First-principles data

Calculations on an Ni atom inserted into amorphous SiBCN containing 8% H (averaged over the lowest-energy site in each cell) with r2SCAN meta-GGA (remark: not checked against measurements; the glass is a bond-switching model; the guest binds to a flaw of the glass in some cells) yield a (0/1−) charge transition level above the VBM of 1.97 eV.
Calculations on a cerium atom occupying a molybdenum lattice site in rhombohedral MoS<sub>2</sub> with r2SCAN+rVV10 with HSE06 band edges (remark: not converged with the cell's size; less sure for a partly filled d or f shell; a lower state may be missing; not checked against measurements) yield a (0/1−) charge transition level above the VBM of 0.10 eV and a (0/1−) charge transition level below the CBM of 1.32 eV.
With G₀W₀@r2SCAN + r2SCAN relaxation energies, we obtain for B on Se's site in MgZn7Se8 (space group F-43m) (an ordered alloy, on the 16e site with 4 Zn neighbours at a mean 2.47 Å) (remark: the host's gap may be too narrow; not converged with the cell's size; not checked against measurements) a (3+/0) charge transition level above the VBM of 1.14 eV.
With r2SCAN meta-GGA, we obtain for a rhodium atom occupying a magnesium lattice site in B1 MgO (energetically preferred configuration in each charge state) (remark: not checked against measurements) a (1+/0) charge transition level above the VBM of 3.05 eV, a pressure dependence of the (+1/0) level above E<sub>V</sub>, d(E<sub>T</sub> − E<sub>V</sub>)/dP of 17 meV/GPa and a d[E<sub>C</sub> − ε(+1/0)]/dP of 44 meV/GPa.